HSE06 run on CuInBi in P63mc finished: electronic density of states near the Fermi level (within about 0.2 eV) = 0.355 states/eV per atom
PBEsol run on NiCoZr2 in P21/m finished: electronic density of states near the Fermi level (within about 0.2 eV) = 0.840 states/eV per atom
HSE06 run on Al3NiPt2 in R3m, ε_biax = +1% in the (11-20) plane, all other strains zero finished: electronic density of states near the Fermi level (within about 0.2 eV) = 0.358 states/eV per atom, E(ε) − E(0) = 3.089 meV/atom, mean biaxial stress (tension positive) = 2.964 GPa
r2SCAN run on SnPd in P63/mmc finished: electronic density of states near the Fermi level (within about 0.2 eV) = 0.455 states/eV per atom, average band velocity magnitude at EF = 8.711 10⁵ m/s
r2SCAN+SOC run on SnTe2 in P-3m1 finished: electronic density of states near the Fermi level (within about 0.2 eV) = 0.569 states/eV per atom
GAM run on Al2Ru4WTi in P4/mmm finished: electronic density of states near the Fermi level (within about 0.2 eV) = 0.095 states/eV per atom
PBEsol run on Ru5TaSi4 in P4/mmm, ε_biax = +1.5% in the (110) plane, all other strains zero finished: electronic density of states near the Fermi level (within about 0.2 eV) = 0.393 states/eV per atom, mean biaxial stress (tension positive) = 8.477 GPa
GAM run on InAg3 in P-6m2 finished: electronic density of states near the Fermi level (within about 0.2 eV) = 0.288 states/eV per atom
r2SCAN+SOC run on PtGe2 in Pnnm, +3.6% uniaxial strain along [001] finished: electronic density of states near the Fermi level (within about 0.2 eV) = 0.422 states/eV per atom
TPSS run on Al3LiTi2 in Cmmm finished: electronic density of states near the Fermi level (within about 0.2 eV) = 0.502 states/eV per atom
r2SCAN run on Cr7Mo in I4/mmm, -2% (001) biaxial strain finished: electronic density of states near the Fermi level (within about 0.2 eV) = 0.626 states/eV per atom, E(ε) − E(0) = 17.74 meV/atom, mean biaxial stress (tension positive) = -12.14 GPa
PBEsol run on In2La3 in Immm, -3.6% (010) biaxial strain finished: electronic density of states near the Fermi level (within about 0.2 eV) = 0.866 states/eV per atom, E(ε) − E(0) = 17.66 meV/atom, mean biaxial stress (tension positive) = -2.683 GPa
r2SCAN+SOC run on SnCuAg2 in P4/mmm finished: electronic density of states near the Fermi level (within about 0.2 eV) = 0.288 states/eV per atom, average band velocity magnitude at EF = 11.52 10⁵ m/s
HISS run on Sr2Si3Al in P-6m2, on the lattice of Sr2Ga3Al (remark: doubtful) finished: electronic density of states near the Fermi level (within about 0.2 eV) = 0.405 states/eV per atom
r2SCAN+SOC run on CuRhIr2 in Pmm2, in the unit cell of Ir2RhPt finished: electronic density of states near the Fermi level (within about 0.2 eV) = 1.088 states/eV per atom, average band velocity magnitude at EF = 3.072 10⁵ m/s
HSE06 run on CdZr2Mg2 in I4/mmm finished: electronic density of states near the Fermi level (within about 0.2 eV) = 0.705 states/eV per atom
r2SCAN+SOC run on Hf2Si in I4/mcm, [110] axis strained uniaxially by -2% finished: electronic density of states near the Fermi level (within about 0.2 eV) = 0.366 states/eV per atom, E(ε) − E(0) = 5.840 meV/atom, uniaxial stress (tension positive) = -5.081 GPa
HSE06 run on VNb3TaN5 in P3m1 finished: electronic density of states near the Fermi level (within about 0.2 eV) = 0.031 states/eV per atom
TPSS run on gray tin (Sn) finished: electronic density of states near the Fermi level (within about 0.2 eV) = 0.071 states/eV per atom
WC run on Mo2W3NbC3 in P3m1 finished: electronic density of states near the Fermi level (within about 0.2 eV) = 0.468 states/eV per atom
LAK run on CoMo2 in I4/mcm, in the unit cell of Ta2Co finished: electronic density of states near the Fermi level (within about 0.2 eV) = 1.062 states/eV per atom
r2SCAN run on Bi2IrLiO6 in R3 finished: electronic density of states near the Fermi level (within about 0.2 eV) = 0.410 states/eV per atom
HSE06 run on InGa3NSb3 in Cm finished: electronic density of states near the Fermi level (within about 0.2 eV) = 0.315 states/eV per atom
SCAN run on RhFeSi2 in P4/mmm, in the unit cell of FeCoSi2 finished: electronic density of states near the Fermi level (within about 0.2 eV) = 0.343 states/eV per atom, average band velocity magnitude at EF = 4.601 10⁵ m/s, spin polarisation in the vicinity of the Fermi level = 79.74 %, largest on-site spin moment = 1.028 Bohr magnetons
PBEsol run on Pt5W in P-62m, [1-100] axis strained uniaxially by +3% finished: electronic density of states near the Fermi level (within about 0.2 eV) = 1.070 states/eV per atom, E(ε) − E(0) = 10.51 meV/atom, uniaxial stress (tension positive) = 6.926 GPa
SCAN run on W3Mo2Ta in P4/mmm, in the unit cell of TaNb2W3 finished: electronic density of states near the Fermi level (within about 0.2 eV) = 0.422 states/eV per atom
PBEsol run on TaVSiC3 in P3m1 finished: electronic density of states near the Fermi level (within about 0.2 eV) = 0.542 states/eV per atom, shear modulus (VRH average) = 76.22 GPa, Young's modulus (Voigt–Reuss–Hill average) = 204.5 GPa, c11 = 378.2 GPa, c12 = 142.4 GPa, c13 = 128.6 GPa
HSE06 run on Pt3Ru3MoTa in P-6m2 finished: electronic density of states near the Fermi level (within about 0.2 eV) = 0.482 states/eV per atom
r2SCAN run on Sn2Au2CuAg3 in Amm2 finished: electronic density of states near the Fermi level (within about 0.2 eV) = 0.258 states/eV per atom
LDA run on AgPtMg2 in P4/mmm (remark: doubtful) finished: electronic density of states near the Fermi level (within about 0.2 eV) = 0.314 states/eV per atom
r2SCAN run on LaAs2 in P21/m (remark: doubtful) finished: electronic density of states near the Fermi level (within about 0.2 eV) = 0.337 states/eV per atom
r2SCAN+SOC run on WTi in Fd-3m, in the unit cell of VW finished: electronic density of states near the Fermi level (within about 0.2 eV) = 1.305 states/eV per atom, average band velocity magnitude at EF = 4.501 10⁵ m/s